Simulation summary

[rVV10] GaBrI2 in Cm, no. 8: harmonic mean of the directional hole effective masses = 1.001 m0, modulus of rigidity (Hill average) = 6.57 GPa, Young's modulus E in the Hill approximation = 16.93 GPa, Poisson's ratio (Hill) = 0.289
[r2SCAN+D3(BJ)-ATM] AgCuCdSiSe4 in I-4: harmonic mean of the directional hole effective masses = 0.302 m0
[r2SCAN+SOC] LaSr2LiSe4 in P2/m, no. 10: harmonic mean of the directional hole effective masses = 0.722 m0
[rSCAN] MgCa2TeO6 in C2/m, no. 12: harmonic mean of the directional hole effective masses = 1.805 m0
[rMS-RPBEl] PdTl2Br6 in Fm-3m (remark: doubtful): harmonic mean of the directional hole effective masses = 1.685 m0
[PBEsol] BiLi2AsO6 in C2, no. 5 (remark: doubtful): harmonic mean of the directional hole effective masses = 2.707 m0
[OFR2] Rb2SrCd2O4 in C2/m (remark: doubtful): harmonic mean of the directional hole effective masses = 1.541 m0
[TM] HgCd4SeTe4 in I-4, no. 82: harmonic mean of the directional hole effective masses = 0.144 m0
[MVS] ordered AlP0.6As0.4 in Imm2, no. 44: harmonic mean of the directional hole effective masses = 0.447 m0
[r2SCAN+rVV10] Hf2CaSrO6 in Pmc21, no. 26: harmonic mean of the directional hole effective masses = 0.932 m0
[SCAN+rVV10] LiMgHgP in F-43m: harmonic mean of the directional hole effective masses = 0.089 m0
[PBEsol] Sn2NiOsNb2 in I-42d, no. 122 (remark: doubtful: the gap is so narrow that the bands may be inverted): harmonic mean of the directional hole effective masses = 0.360 m0